| Crystal | Space group | Theory | Result |
|---|---|---|---|
| TiV2RuN2 | Imm2 | SevenNet-0 (machine-learned potential) | mean atomic volume 10.9 Å3/atom |
| Mg5Se2Te3 | I-4m2 | r2SCAN | mean atomic volume 30.6 Å3/atom |
| tetragonal CoAuSn<sub>4</sub> | P4/mmm, tetragonal | r2SCAN | a-axis lattice constant 4.483 Å; cell parameter along the c axis 6.618 Å; crystal density 9.124 g/cm³; mean NN distance 2.735 Å; mean nearest-neighbour (NN) distance of cobalt for a coordination number of 8 2.708 Å |
| orthorhombic Ti<sub>3</sub>MoIr<sub>2</sub> | Cmmm, orthorhombic | PET-OMAD-S (machine-learned potential) | formation energy per atom -0.72 eV atom⁻¹ |